Computed values

According to r²SCAN, ErPdGa2 (space group Cmcm) (remark: 4f moments left out) has a net spin moment of 0.00 Bohr magnetons per atom.